Formula, Space group, System, Method, Remark, Result, experimental value
AuO, C2/c, "neutral Au vacancy (next to 2 O), 32-atom cell, O-rich", DFT (PBEsol), -, defect formation energy 0.28 eV, -
NiCo2(1 1 0), "I4/mmm, No. 139", 8.6 Å thick film, DFT (r2SCAN), -, vacuum work function 4.55 eV, -
Ta2MnS6, "C2/m, No. 12", "atomically thin sheet, 2-layer", DFT (LDA), -, net magnetic moment μ 0.13 Bohr magnetons per atom, -
AlInZnZr, "Pmmm, No. 47", "Co_Zn, site fraction 1/8", hybrid DFT (HSE06), -, DOS within ~0.4 eV of EF 0.236 states/eV per atom; spin polarisation in the vicinity of the Fermi level -1.16 %; total magnetic moment per cell 1.893 μB; largest on-site spin moment 1.991 μB, -
Ga4NiTi5, "P4/mmm, No. 123", -, r²SCAN+rVV10, -, volume 14.8 Å^3/atom, -
BiPb2ScO6(0 1 0), "P21/c, No. 14", 8.8 Å thick film, DFT (r2SCAN), -, calculated Eg^dir 1.326 eV, -
La3Pd, Cmcm, "neutral La vacancy (14-fold site), 24-atom cell", DFT (LDA), -, DOS within ~0.4 eV of EF 1.394 states/eV per atom, -
VNb2C2, "P4/mbm, No. 127", -, DFT (PBEsol), -, "C33 516.4 GPa; C44 170.9 GPa; highest Γ-point phonon frequency of the simulation cell 629.3 cm-1; E_mix (ref. Nb3C2 and V3C2, both P4/mbm) -58.98 meV per atom; Poisson's ratio νH in the Hill approximation 0.257; longitudinal acoustic velocity (polycrystalline average) 8.096 km/s", -
Pd3Au12In, P4/mmm, "neutral Pd vacancy (site 2 of 2), 32-atom cell", DFT (r2SCAN), -, DOS within ~0.4 eV of EF 0.288 states/eV per atom, -
Hf2CoNi3Si4, P-4m2, -, PET-OMat-S (machine-learned potential), -, K0 176 GPa, -
CrV2Ti(1 1 0), "P4/mmm, No. 123", 8.3 Å thick film, PET-OMat-S (machine-learned potential), -, surface energy 2.22 J m⁻², -
Sn2ZrS2Se4, "Cm, No. 8", -, r²SCAN+D3(BJ), -, formation enthalpy -0.84 eV/atom, -
SrCaPb4Sn2Te8, I4/mmm, -, PET-MAD-S 1.6 (machine-learned potential), -, "highest Γ-point phonon frequency of the simulation cell 152.8 cm-1; E_mix (ref. SrPb2SnTe4 and CaPb2SnTe4, both P4/mmm) 0.533 meV per atom", -
MnRb2Se2, "Ibam, No. 72", -, SOGGA, not the ground state, largest on-site spin moment 4.228 μB, -
GaIn2P2As, "I-4m2, No. 119", "neutral V_In, 30-atom supercell", DFT (r2SCAN), -, calculated widest DOS gap near the Fermi level EF 0.444 eV; calculated energy of the lowest unoccupied state relative to the highest occupied state 0.000 eV, -
Ag2SnSe3, Cm, "neutral Se interstitial, 36-atom cell", PBE0-1/3, -, calculated widest DOS gap near the Fermi level EF 2.272 eV; calculated energy of the lowest unoccupied state relative to the highest occupied state 2.272 eV, "undoped Ag2SnSe3 (phase not stated): band gap 0.81 eV (293 K, photoelectric measurements)"